Calculated properties

Within LC-ωPBE-D3(BJ)/SMD//B3LYP-D4 with no outer waters, the aqueous conversion of [TiO(C7H3NO4)(H2O)3] (pentagonal bipyramidal, singlet, ligand bound by 2 carboxyl O and 1 ring N) to [Ti(C7H3NO4)(OH)2(H2O)] (octahedral, singlet, ligand bound by 2 carboxyl O and 1 ring N) (balanced by liquid water; ligand, in any protonation state: dipicolinate) (remark: not checked against measurements) is found to have a standard Gibbs free energy change at 25 °C of -5.1 kJ/mol.
the gas-phase dissociative ionization e⁻ + HfHCl2 → HfHCl⁺ + Cl + 2 e⁻ was studied in PBE0-D3(BJ)//ωB97X-D3(BJ) (remark: not checked against measurements), where its thermochemical threshold Eth(0 K) equals 12.53 eV.
a vacancy of N in free-standing monolayer h-BN was studied in r2SCAN+rVV10+SOC (remark: such values missed their lab check), where its donor level (0/+1) above Ev equals 2.03 eV, its position of the +1/0 defect transition level relative to E_vac equals -4.01 eV, its acceptor level (-1/0) above Ev equals 4.23 eV and its position of the 0/-1 defect transition level relative to E_vac equals -1.81 eV.
Fe replacing Al (FeAl) in 2H-AlN (charge q = 0, 2S = 5, n_def = 1×10²⁰ cm⁻³, direction-averaged) was studied in PBEsol (partly with r2SCAN force constants) + T-matrix and Boltzmann transport (remark: the same calculation in r2SCAN missed its lab check; leaves out scattering by the defect's spin or reorientation), where its phononic thermal conductivity kph at 200 K equals 279 W/(m K), its phononic thermal conductivity kph at 400 K equals 133 W/(m K) and its phononic thermal conductivity kph at 600 K equals 89.5 W/(m K).
B replacing Ga (BGa) in ZnInGaO4 (#160) (ordered structure, neutral charge state) was studied in r2SCAN, where its d(B–O) to the closest O atom equals 1.48 angstrom, its bond-stretching force constant k between B and its nearest O neighbor equals 9.2 eV/Å², its 2nd to 4th shortest B–O interatomic distance equals 1.55 angstrom, its k_stretch(B–O) for the 2nd–4th closest O atoms to B equals 2.3 eV/Å², its B–O distance (5th nearest O atom) equals 3.29 angstrom and its k_stretch(B–O) for the 5th nearest O equals -0.7 eV/Å².
Within r2SCAN with a full core hole, an O atom (neighbours Zn at 1.93 Å (which has 4 O), Zn at 2.02 Å (5 O), Zn at 2.05 Å (4 O), In at 2.12 Å (5 O)) in amorphous In-Ga-Zn oxide (In:Ga:Zn = 1:3:6) (defect-free, quenched sample 3, 1 eV broadening, energy scale calibrated to ZnO's measured peak) (remark: such values missed their lab check; a learned potential made the glass) is found to have a leading-edge position of the O K-edge XAS at σ_abs = 0.25 Mb of 531.86 eV, an intensity-weighted mean energy of the O K-edge absorption (528–548 eV) of 538.76 eV, an O K-edge NEXAFS peak position (1st of 3) of 534.5 eV, a hν at the 2nd of 3 O K-edge absorption maxima of 538.2 eV and a position of the 3rd of 3 oxygen K-edge X-ray absorption peaks of 541.5 eV.
gaseous SiCl3(NEtMe) (name: trichloro(ethylmethylamino)silane) was studied in ωB97M-V//ωB97X-D3(BJ), where its Cl 3p weight in the excess-electron MO of the relaxed anion equals 35 %, its Si 3s weight in the excess-electron MO of the relaxed anion equals 26 %, its Si 3p weight in the excess-electron MO of the relaxed anion equals 26 %, its residual weight of the relaxed anion's extra-electron orbital after projecting out the occupied free-atom shells equals 4 % and its √⟨r²⟩ of the excess-electron orbital at the anion's equilibrium structure equals 2.1 angstrom.
gaseous ReF3⁻ (quartet, anion of: rhenium trifluoride) was studied in PBE0-D3(BJ)//ωB97X-D3(BJ), where its electronic energy of the S = 5/2 state relative to the S = 3/2 state equals 0.24 eV.